First-principles data

Formula  Symmetry  System  Method  Remark  Result
(0001)-oriented hexagonal Pt3Pd surface  P63/mmc  7.0 Å thick film  HISS  doubtful: it includes the strain energy of another functional's geometry  surface energy 1.37 J/m2
Zr2VCN2  Imm2  (010) surface, 4.5 Å film  AM05  -  density of states within about 0.2 eV of the Fermi energy 0.474 states/eV per atom
Nb3In  Pm-3n  Zr substituting for Nb, 1 in 24  PET-OMat-S (machine-learned potential)  -  substitutional energy -0.20 eV
hexagonal Zr4GaSnC2  P-6m2  -  r2SCAN meta-GGA  -  formation energy per atom -0.90 eV/atom